Formula; System; Functional; Remark; 298 K enthalpy referenced to the isolated reactants [kJ mol⁻¹]
reactant complex of the gas-phase protolysis WOCl4 + (CH3)3CNH2 → WO((CH3)3CNH)Cl3 + HCl; spin singlet; r2SCAN-D4//ωB97X-D3(BJ); not checked against measurements; -92.9
initial complex of Ti(CH3)Cl3 with BH3 on the gas-phase ligand-exchange pathway to TiH(CH3)Cl2 + BH2Cl; spin singlet; PBE0-D3(BJ)//ωB97X-D3(BJ); not checked against measurements; -154.7
post-reactive complex in the gas-phase abstraction reaction of H atoms with VCl4 to give VCl3 and HCl; multiplicity = 3; PW6B95-D3(BJ)//ωB97X-D3(BJ); not checked against measurements; -203.3
the product complex of the gas-phase ligand exchange Si(OCH3)4 + AlH3 → SiH(OCH3)3 + AlH2(CH3O); singlet; ωB97M-V//ωB97X-D3(BJ); not checked against measurements; -123.9
reactant complex of the gas-phase oxidative addition RhCp + CH3OH → RhH(CH3O)Cp; multiplicity = 3; PW6B95-D3(BJ)//ωB97X-D3(BJ); not checked against measurements; -59.5
the reactant complex of the gas-phase protolysis WOCl4 + H2O2 → WO(OOH)Cl3 + HCl; singlet; ωB97M-V//ωB97X-D3(BJ); not checked against measurements; -59.9
pre-reaction complex of the gas-phase silylation TaBr5 + Si2H6 → Ta(SiH3)Br4 + SiH3Br; spin singlet; PBE0-D3(BJ)//ωB97X-D3(BJ); not checked against measurements; -23.0
reactant complex of the gas-phase reaction Al(CH3CH(CH3)O)(CH3)2 + Si(NH2)4 → Al(NHSi(NH2)3)(CH3)2 + CH3CH(CH3)OH; "singlet; second reactant: a molecular model of an amino group; surface modeled: silicon nitride"; r2SCAN-D4//ωB97X-D3(BJ); not checked against measurements; -119.7
pre-reactive complex for the protonolysis reaction MoO2Br2 + H2O2 → MoO2(OOH)Br + HBr in the gas phase; spin singlet; PBE0-D3(BJ)//ωB97X-D3(BJ); not checked against measurements; -31.4
reactant complex of the gas-phase abstraction Ni(acac)2 + Cl → Ni(CH3C(O)CHC(CH2)O)(acac) + HCl; "quartet; acac: acetylacetonate"; PBE0-D3(BJ)//ωB97X-D3(BJ) (ωB97X-V for some structures); "not checked against measurements; a ground state's spin is unsure"; -114.9
reactant complex of the gas-phase reaction Hf(CH3O)(MeCp)2(CH3) + B(OH)(OSiH3)2 → Hf(OB(OSiH3)2)(MeCp)2(CH3) + CH3OH; "singlet; second reactant: a molecular model of boron's hydroxyl; surface modeled: silica"; r2SCAN-D4//ωB97X-D3(BJ); not checked against measurements; -41.1
reactant complex of the gas-phase ligand exchange MoHCp(CO)3 + AlH3 → MoH2(CO)3 + AlH2Cp; spin singlet; PBE0-D3(BJ)//ωB97X-D3(BJ); not checked against measurements; -47.9
reactant complex of the gas-phase reaction Ru(dmbd)(CO)2 + Si(NH2)(OSiH3)3 → RuH(NHSi(OSiH3)3)(dmbd)(CO)2; "singlet; second reactant: a molecular model of an amino group on oxide; surface modeled: silicon oxynitride; dmbd: 2,3-dimethylbutadiene"; PW6B95-D3(BJ)//ωB97X-D3(BJ); not checked against measurements; -99.6
initial complex of IrCl3 with Si2H6 on the gas-phase ligand-exchange pathway to IrHCl2 + SiH3SiH2Cl; multiplicity = 3; r2SCAN-D4//ωB97X-D3(BJ); "not checked against measurements; strong spin-orbit coupling is left out"; -141.6
an intermediate of the gas-phase ligand exchange TaF5 + TiCl4 → TaClF4 + TiCl3F; singlet, with both the old and the new bonds; PW6B95-D3(BJ)//ωB97X-D3(BJ); not checked against measurements; -56.2
pre-abstraction complex for Al(C2H5)3 + CH3 → Al(C2H4)(C2H5)2 + CH4 (gas phase); S = 1/2; ωB97M-V//ωB97X-D3(BJ); not checked against measurements; -64.4
the reactant complex of the gas-phase ligand exchange WCl5 + SiH3N(CH3)2 → W(N(CH3)2)Cl4 + SiH3Cl; doublet; PW6B95-D3(BJ)//ωB97X-D3(BJ); "not checked against measurements; strong spin-orbit coupling is left out"; -83.6
post-reactive complex for MoO2Br2 + AlH(CH3)2 → MoH(O)2Br + Al(CH3)2Br (ligand exchange, gas phase); spin singlet; r2SCAN-D4//ωB97X-D3(BJ); not checked against measurements; -151.3
post-reactive complex in the gas-phase abstraction reaction of H atoms with MoO2Cl2 to give MoO2Cl and HCl; S = 1/2; r2SCAN-D4//ωB97X-D3(BJ); not checked against measurements; -40.1
an intermediate of the gas-phase ligand exchange RhCl(CO)2 + SiH(CH3)3 → RhH(CO)2 + SiCl(CH3)3; singlet, whose only reacting bonds are the old Rh-Cl and the new Rh-H; r2SCAN-D4//ωB97X-D3(BJ); not checked against measurements; -94.4
reactant complex of the gas-phase reaction HfCp2Cl2 + Si(OH)(CH3)(OSiH3)2 → Hf(OSi(CH3)(OSiH3)2)CpCl2 + CpH; "singlet; second reactant: a molecular model of a silanol beside a methyl; surface modeled: a low-k organosilicate"; r2SCAN-D4//ωB97X-D3(BJ); not checked against measurements; -37.1
product complex of the gas-phase protolysis InCp + HCOOH → In(HCOO) + CpH; spin singlet; PBE0-D3(BJ)//ωB97X-D3(BJ); not checked against measurements; -23.6
post-reactive complex for Co(CH2CHCH2)(CO)3 + AlH3 → CoH(CO)3 + AlH2(CH2CHCH2) (ligand exchange, gas phase); spin singlet; PBE0-D3(BJ)//ωB97X-D3(BJ); not checked against measurements; -103.0
the product complex of the gas-phase protolysis Rh(acac)3 + HCl → Rh(acac)2Cl + Hacac; "singlet; Hacac: acetylacetone (enol), acac: acetylacetonate"; r2SCAN-D4//ωB97X-D3(BJ); not checked against measurements; -26.9